DFT results

With ωB97M-V//r²SCAN+rVV10 with a CCSD(T) cluster correction, we obtain for the reaction O-H* + AlEt3 → O-AlEt2* + C2H6 (first ligand exchange) on hydroxylated α-cristobalite SiO<sub>2</sub>(101) with 4.9 single silanols per nm² (A = 1.63 nm² per surface cell) (remark: r2SCAN+rVV10 missed its lab check on barriers) an activation barrier from the adsorbed state of 0.69 eV, a relative energy of the transition state (zero = separated reactants) of -0.65 eV and an E<sub>a</sub>,rev (from adsorbed products) of 1.88 eV. With r²SCAN+rVV10, we obtain for the reaction H* + H* → H2(g) (recombinative desorption) at neighbouring atoms of two dimers in one row (Ge-H and Ge-H) on otherwise clean Si(001)-2×1, with its top two layers of Ge (A = 2.36 nm² per surface cell) (remark: this method missed its lab check on barriers; the reference surface relaxed to a lower form) a reaction barrier of 1.41 eV and an E<sub>a</sub>,rev (from adsorbed products) of 0.54 eV. With r²SCAN+rVV10, we obtain for the reaction O-H* + WF6 → O-WF5* + HF (first ligand exchange) on Ge(100)-(2×1) with OH-Ge-Ge-H dimers, all oriented the same way along the row (A = 1.28 nm² per surface cell) (remark: this method missed its lab check on barriers) an activation barrier from the adsorbed state of 0.80 eV, a relative energy of the transition state (zero = separated reactants) of -0.12 eV, an E<sub>a</sub>,rev (from adsorbed products) of 1.18 eV and an overall kinetic barrier for reaction and desorption (largest cumulative climb between any state and a later one) of 0.80 eV. With RPBE//r²SCAN+rVV10, we obtain for the reaction phenol → OPh* + H* (by O-H scission) on bare Mo(110) (1.12 nm² cell) (remark: r2SCAN+rVV10 missed its lab check on barriers) an E<sub>a</sub> from the adsorbed state of 0.33 eV and a ΔE<sub>TS</sub> (vs. separated reactants) of -0.55 eV.